Within rev-vdW-DF2, the band of the Si-O stretch of OH bonded to Hf and Si (mixed with the torsion of OH bonded to Si; 2 modes per cell) at the reacting site before the step Hf-O-H* + SiCl4 → Hf-O-SiCl3* + HCl (earlier: HfCl4 binds at O-H and loses Cl as HCl, then H2O replaces the grafted group's Cl with OH, releasing HCl (three times)) on Q³ α-cristobalite SiO₂(101) surface (4.9 SiOH nm⁻²) (in-plane cell area of 1.6 nm²) is found to have an average length of the stretching bonds of 1.682 Å.